According to RPBE on r²SCAN+rVV10 geometries, a short-circuited RuO2(100)/ZrO2(001)/RuO2(100) capacitor with a polar Pca2_1 film and O-terminated electrodes (8 cation planes thick, rutile RuO2 strained to fit the film, abrupt single-domain model, polarization counted from cubic fluorite, polarity named as it started) (remark: not checked against measurements; the film's middle turned into the tetragonal phase; an electrode reconstructed; sensitive to spin) has an electric field across the film thickness (negative when opposing the polarisation) of 0.4 MV/cm.
At the DFT-r2SCAN level, melonite (NiTe2) (remark: without dispersion, so weakly bound layers or chains may lie too far apart) shows a lattice parameter a of 3.862 angstrom and a unit-cell parameter c of 5.425 angstrom. Measurements on it find a = 3.869, c = 5.308 Å (melonite, cadmium iodide type).